Calculated properties

Q: What does SevenNet-0 (machine-learned potential) give for CoLaPdSb2 (P4/nmm)?
A: The bulk modulus K is 105 GPa.

Task: estimate the PBEsol result for Ge6TiZr2 (C222).
Answer: bulk modulus K 125 GPa

Task: estimate the MACE-MPA-0 (machine-learned potential) result for MgHg2ZnSe4 (Aem2).
Answer: bulk modulus K 44 GPa

Task: estimate the PBEsol result for Bi3In3SeTe5 (Cm).
Answer: bulk modulus K 32 GPa

Q: What does PET-OMat-S (machine-learned potential) give for Al2Ba3GeSi (C2/m)?
A: The bulk modulus K is 33 GPa.

Q: What does HSE06 give for Br2ClRb3 (P-3m1)?
A: The bulk modulus K is 13 GPa.

Task: estimate the SevenNet-l3i5 (machine-learned potential) result for CoMn2Pd3 (Cmmm).
Answer: bulk modulus K 117 GPa

Task: estimate the MACE-MPA-0+D3(BJ) (machine-learned potential) result for As2Ga6NP3 (Pm).
Answer: bulk modulus K 83 GPa

Q: What does r²SCAN give for CuHfPd2 (P4/mmm)?
A: The bulk modulus K is 176 GPa.

Task: estimate the SevenNet-l3i5+D3(BJ) (machine-learned potential) result for GaIn4N5 (I-4).
Answer: bulk modulus K 140 GPa

Q: What does PBEsol give for MgIrRuCoC (Pmmm)?
A: The bulk modulus K is 244 GPa.

Q: What does optPBE-vdW give for PtSiTi (P-62m)?
A: The bulk modulus K is 180 GPa.